DFT results

Formula	Case	Method	Remark	Result
otherwise clean Si(001)-2×1, strained by −1.5% in its plane	reaction PH2* → PH* + H* (decomposition of an adsorbed fragment; the group's H moves to a surface Si atom that is two bonds from its site, and its P atom bonds to a surface Si atom that is two bonds from its site) at the two atoms of one dimer (Si-PH2 and Si-H), 2.29 nm² cell	HSE06-D3(BJ)//r²SCAN+rVV10	r2SCAN+rVV10 missed its lab check on barriers; a bare dimer is flat rather than buckled in some state	activation energy 1.03 eV; reverse activation barrier Ea(rev) 1.28 eV
amorphous SiO2 with 4.1 OH per nm²	reaction OH* + Hthd → thd* + H2O (Hthd = 2,2,6,6-tetramethyl-3,5-heptanedione (enol)), 1.45 nm² cell	ωB97M-V//r²SCAN+rVV10	r2SCAN+rVV10 missed its lab check on barriers; one patch of a glass that a learned potential made; the slab has a lower form	ΔE‡ (from the adsorbed state) 1.28 eV; ETS relative to the separated reactants -0.05 eV
strained Si₀.₅Ge₀.₅(001)-(2×1):H, lattice-matched in plane to Si (−2.0%), with the reaction site excluded from the H coverage	reaction Cl* + H* → HCl(g) (recombinative desorption) at the two atoms of one dimer (Si-Cl and Ge-H), 2.36 nm² cell	r²SCAN+rVV10	this method missed its lab check on barriers; no saddle was found; one random arrangement of the alloy	activation energy 2.63 eV